Cs2H2SSe (Pm, #6) / rMGGAC / reciprocal of the direction-averaged inverse hole effective mass 1.368 m_0
Pb2SnI6 (C2/m) / rVV10 / reciprocal of the direction-averaged inverse hole effective mass 0.728 m_0 / arithmetic mean of the Voigt and Reuss shear moduli 6.82 GPa / E_VRH 17.99 GPa / VRH Poisson's ratio 0.319
NaTl2AlF6 (Fm-3m) / mTASK / reciprocal of the direction-averaged inverse hole effective mass 1.297 m_0
PbHg4S4Se (R3m, #160) / EV93 / reciprocal of the direction-averaged inverse hole effective mass 0.251 m_0
Ba2Ga2Al2Se3S5 (P1, #1) / LDA (remark: doubtful) / reciprocal of the direction-averaged inverse hole effective mass 0.687 m_0
ordered In0.75Ga0.25S (R3m, #160) / SG4 / reciprocal of the direction-averaged inverse hole effective mass 0.325 m_0
LiMgTlO3 (Imm2, #44) / MVS / reciprocal of the direction-averaged inverse hole effective mass 1.840 m_0
CsRbCdZrO4 (I-4, #82) / TASK (remark: doubtful) / reciprocal of the direction-averaged inverse hole effective mass 3.027 m_0
Au2HgGeS2Se2 (C2, #5) / r2SCAN+rVV10 / reciprocal of the direction-averaged inverse hole effective mass 0.706 m_0
Gd6TeO12 (R-3, #148) / PBEsol+SOC / reciprocal of the direction-averaged inverse hole effective mass 2.049 m_0 / highest spin moment of any atom 6.733 Bohr magnetons / largest orbital moment magnitude on any atom 0.016 Bohr magnetons
Mg2CdZn2Se5 (I-4m2, #119) / OFR2 / reciprocal of the direction-averaged inverse hole effective mass 0.414 m_0
Li2ZnCdIn2Se6 (P1, #1) / r2SCAN / reciprocal of the direction-averaged inverse hole effective mass 0.482 m_0 / ω_max(Γ) of the simulation cell 384.2 cm^-1 / enthalpy of mixing ΔH_mix from the Cm end members LiCdInSe3 and LiZnInSe3 1.455 meV per atom
Na2LiAu3C6 (R32, #155) / BLYP / reciprocal of the direction-averaged inverse hole effective mass 0.937 m_0
Bi2Se2IBr (Pm, #6) / LDA / reciprocal of the direction-averaged inverse hole effective mass 1.857 m_0 / arithmetic mean of the Voigt and Reuss shear moduli 11.26 GPa / E_VRH 29.10 GPa / VRH Poisson's ratio 0.292
CaInO6I (P312) / LDA / reciprocal of the direction-averaged inverse hole effective mass 4.069 m_0
InScAl3N5 (R3m, #160) / optB88-vdW / reciprocal of the direction-averaged inverse hole effective mass 0.773 m_0
AuInS2 (R-3m) / rMGGAC (remark: doubtful) / reciprocal of the direction-averaged inverse hole effective mass 0.648 m_0
LiOsF6 (P312) / PBEsol (remark: doubtful) / reciprocal of the direction-averaged inverse hole effective mass 6.135 m_0
BiAsSe3 (R3m) / rVV10 (remark: doubtful: the gap is so narrow that the bands may be inverted) / reciprocal of the direction-averaged inverse hole effective mass 0.267 m_0
RbOsF6 (R-3, #148) / PBEsol (remark: doubtful) / reciprocal of the direction-averaged inverse hole effective mass 8.001 m_0
Rb3Cr3Se5S (Cm, #8) / PBEsol / reciprocal of the direction-averaged inverse hole effective mass 1.814 m_0 / arithmetic mean of the Voigt and Reuss shear moduli 29.16 GPa / E_VRH 73.30 GPa / ω_max(Γ) of the simulation cell 276.3 cm^-1 / highest spin moment of any atom 2.915 Bohr magnetons / enthalpy of mixing ΔH_mix from the R3m end members RbCrSe2 and RbCrS2 2.424 meV per atom
Zn2SnS4 (I-4, #82) / PBEsol / reciprocal of the direction-averaged inverse hole effective mass 0.386 m_0 / arithmetic mean of the Voigt and Reuss shear moduli 24.97 GPa / E_VRH 62.54 GPa / elastic stiffness coefficient c11 62.37 GPa / elastic stiffness coefficient c12 37.11 GPa
KRbI2BrCl (P1, #1) / PBEsol (remark: doubtful) / reciprocal of the direction-averaged inverse hole effective mass 2.096 m_0
Pb4CdTe2Se3 (Cm, #8) / mBJ / reciprocal of the direction-averaged inverse hole effective mass 0.382 m_0
CsK2Br3 (P-3m1, #164) / WC / reciprocal of the direction-averaged inverse hole effective mass 1.384 m_0
Ba2AuN (R-3m) / mTASK (remark: doubtful) / reciprocal of the direction-averaged inverse hole effective mass 0.582 m_0
Cu2InBTeSe3 (P1) / PBEsol / reciprocal of the direction-averaged inverse hole effective mass 0.195 m_0 / arithmetic mean of the Voigt and Reuss shear moduli 29.71 GPa / E_VRH 78.37 GPa / ω_max(Γ) of the simulation cell 533.8 cm^-1 / enthalpy of mixing ΔH_mix from the I-4 end members Cu2InBSe4 and Cu2InBTe4 12.15 meV per atom / VRH Poisson's ratio 0.319
Rb2Sb2SSe3 (P1, #1) / TASK / reciprocal of the direction-averaged inverse hole effective mass 2.005 m_0
CaCd3ZnTe5 (R3m) / LDA / reciprocal of the direction-averaged inverse hole effective mass 0.314 m_0
CuPS4 (P-1) / rVV10 / reciprocal of the direction-averaged inverse hole effective mass 1.516 m_0 / arithmetic mean of the Voigt and Reuss shear moduli 6.79 GPa / E_VRH 18.23 GPa / VRH Poisson's ratio 0.342
TiRhAs (F-43m, #216) / LAK / reciprocal of the direction-averaged inverse hole effective mass 0.531 m_0
TlHI2 (C2/c, #15) / LDA (remark: doubtful) / reciprocal of the direction-averaged inverse hole effective mass 0.677 m_0